Formula; Space group; Functional; Energy of formation [eV per atom]
ordered In0.5Ga0.5Se0.5S0.25Te0.25; Cm; HSE06+D3(BJ); -0.57